First-principles data

| Crystal | Symmetry | Functional | Remark | Mixing energy relative to Mg₃PdGa and Mg₃PdAl in the Pmmn structure [meV atom⁻¹] |
|---|---|---|---|---|
| Mg6Pd2AlGa | Pmm2 | DFT (PBEsol) | doubtful: the cell and its end members may not have kept one structure | 1.126 |